First-principles data

| Crystal | Symmetry | Case | Method | Remark | Result |
|---|---|---|---|---|---|
| amorphous Ga-Zn-O with Ga:Zn = 1:2 | - | Zn atom (neighbours O at 1.85, 1.87 and 2.02 Å; nearest metal Zn at 2.80 Å; 2.31 Å from the defect) at an O vacancy (charge +2; the missing O was bonded to 1 Ga and 3 Zn; nearest metals Ga at 2.1 Å, Zn at 2.3 Å, Zn at 2.4 Å, Zn at 2.5 Å and Zn at 3.2 Å) | HSE06 ΔSCF on r2SCAN geometries | not checked against measurements; a learned potential made the glass; without the cell's charged background, about 0.2 eV higher per unit of positive charge | Zn 2p core-level binding energy shift relative to the Zn average in the defect-free film 0.82 eV |
| amorphous In-Ga-Zn oxide (In:Ga:Zn = 2:1:3) | - | metal atom (of those within 4 Å) whose 1s level changes most at an O vacancy (charge +2) | r2SCAN ΔSCF | not checked against measurements; a learned potential made the glass; without the cell's charged background, about 0.2 eV higher per unit of positive charge; some sites include a lasting rearrangement of the glass | Zn 2p binding energy minus its mean value in the defect-free film (minimum over 17 Zn sites) -0.53 eV; Zn 2p core-level binding energy shift relative to the Zn average in the defect-free film (maximum over 17 sites where the atom is Zn) 1.15 eV; average Zn 2p chemical shift for zinc bonded to 3 O (5 sites, relative to the mean zinc binding energy in the defect-free film) 0.72 eV; average Zn 2p chemical shift for zinc bonded to 4 O (11 sites, relative to the mean zinc binding energy in the defect-free film) 0.26 eV |
| amorphous Ga-Zn-O with Ga:Zn = 1:1 | - | Zn atom (with a share of the trapped electrons; neighbours O at 1.93, 2.10 and 2.25 Å; nearest metal Ga at 2.35 Å; 5.42 Å from the defect) at interstitial H (charge -1; as a hydroxyl; nearest metals Zn at 2.5 Å, Ga at 2.6 Å, Ga at 2.6 Å, Zn at 2.7 Å and Zn at 2.9 Å) | LAK ΔSCF on r2SCAN geometries | not checked against measurements; a learned potential made the glass; metals trap two of the electrons; without the cell's charged background, about 0.2 eV higher per unit of positive charge | Zn 2p core-level binding energy shift relative to the Zn average in the defect-free film 0.01 eV |
| SiO2 on InGaZnO4 (both amorphous, model 2) | - | Zn atom (bonded to 3 O at 1.93 to 2.09 Å and 1 N at 1.95 Å; bonded to the added N; 1.4 Å into the amorphous InGaZnO4 from the interface) at an O vacancy with added N (charge -1; 2.2 Å into the amorphous InGaZnO4 from the interface) in a stack | r2SCAN ΔSCF on HSE06 geometries | atoms' shifts narrowly missed their lab check; one small model of the interface; includes a wider rearrangement of the stack | Zn 2p chemical shift from the average binding energy in the bulk-like region of the amorphous InGaZnO4 in the absence of the defect -0.20 eV |
| amorphous In-Ga-Zn oxide (In:Ga:Zn = 2:1:2) | - | Zn atom (neighbours O at 1.91, 1.97, 2.00 and 2.07 Å; nearest metal Zn at 2.92 Å; 2.37 Å from the defect) at interstitial H (charge +1; as a hydroxyl; nearest metals Zn at 2.4 Å, Zn at 2.4 Å, In at 2.5 Å, In at 2.6 Å and Ga at 2.7 Å) | r2SCAN ΔSCF | not checked against measurements; a learned potential made the glass; without the cell's charged background, about 0.2 eV higher per unit of positive charge | Zn 2p core-level binding energy shift relative to the Zn average in the defect-free film 0.51 eV |
| amorphous phase of In-Ga-Zn-O with 3:1:2 cation stoichiometry | - | Zn atom (neighbours O at 2.00, 2.06, 2.08, 2.15 and 2.15 Å; nearest metal Zn at 3.04 Å; 2.56 Å from the defect) at interstitial H (charge +1; as a hydroxyl; nearest metals In at 2.4 Å, In at 2.4 Å, Ga at 2.4 Å, Zn at 2.6 Å and Zn at 3.2 Å) | LAK ΔSCF on r2SCAN geometries | not checked against measurements; a learned potential made the glass; without the cell's charged background, about 0.2 eV higher per unit of positive charge | Zn 2p core-level binding energy shift relative to the Zn average in the defect-free film 0.32 eV |
| amorphous In-Zn-O with In:Zn = 1:5 | - | Zn atom (neighbours O at 1.92, 1.95, 1.97 and 2.13 Å; nearest metal Zn at 2.94 Å; 2.45 Å from the defect) at interstitial H (charge +1; as a hydroxyl; nearest metals Zn at 2.4 Å, Zn at 2.4 Å, Zn at 2.5 Å, Zn at 2.8 Å and Zn at 2.8 Å) | LAK ΔSCF on r2SCAN geometries | not checked against measurements; a learned potential made the glass; without the cell's charged background, about 0.2 eV higher per unit of positive charge | Zn 2p core-level binding energy shift relative to the Zn average in the defect-free film -0.13 eV |
| α-Al2O3 | - | Ge–Zn defect pair (Ge_Al–Zn_Al), charge 0, atom: Zn with 6 O at 1.91 to 2.26 Å, part of the defect | PBEsol ΔSCF on r2SCAN geometries | such values missed their lab check, which had only other elements | Zn 2p core-level shift with respect to Zn_Al in the -1 charge state 0.60 eV |
| amorphous In-Zn-O with In:Zn = 5:1 | - | Zn atom (neighbours O at 1.90, 1.92 and 1.95 Å; H at 1.74 Å; nearest metal In at 2.84 Å; 1.74 Å from the defect) at interstitial H (charge -1; as H on metal; nearest metals Zn at 1.7 Å, In at 2.2 Å, In at 2.4 Å, Zn at 3.1 Å and In at 3.1 Å) | HSE06 ΔSCF on r2SCAN geometries | not checked against measurements; a learned potential made the glass; usually not the lowest form at this charge; includes a lasting rearrangement of the glass; without the cell's charged background, about 0.2 eV higher per unit of positive charge | Zn 2p core-level binding energy shift relative to the Zn average in the defect-free film 0.02 eV |
| amorphous phase of In-Ga-Zn-O with 1:1:4 cation stoichiometry | - | Zn atom (neighbours O at 1.96, 1.97 and 2.04 Å; H at 1.59 Å; nearest metal Zn at 3.02 Å; 1.59 Å from the defect) at interstitial H (charge -1; as H on metal; nearest metals Zn at 1.6 Å, Ga at 2.2 Å, Ga at 2.6 Å, Ga at 3.0 Å and Zn at 3.1 Å) | LAK ΔSCF on r2SCAN geometries | not checked against measurements; a learned potential made the glass; usually not the lowest form at this charge; includes a lasting rearrangement of the glass; without the cell's charged background, about 0.2 eV higher per unit of positive charge | Zn 2p core-level binding energy shift relative to the Zn average in the defect-free film -0.19 eV |
| wurtzite GaN | P63mc | Sn on Ga's site next to Zn on Ga's site, charge 0, atom: Zn with 4 N at 2.00 to 2.04 Å, part of the defect | PBEsol ΔSCF on r2SCAN geometries | such values missed their lab check, which had only other elements | Zn 2p core-level shift with respect to Zn_Ga in the -1 charge state 0.46 eV |
| amorphous HfO2 on amorphous InGaZn4O7 | - | Zn atom (bonded to 3 O at 1.95 to 2.10 Å and 2 F at 2.07 to 2.17 Å; bonded to the added F; 1.1 Å into the amorphous InGaZn4O7 from the interface) at an O vacancy with added 2 F (charge 0; 1.3 Å into the amorphous InGaZn4O7 from the interface) in a stack | HSE06 ΔSCF | atoms' shifts narrowly missed their lab check; one small model of the interface | Zn 2p chemical shift from the average binding energy in the bulk-like region of the amorphous InGaZn4O7 in the absence of the defect 0.30 eV |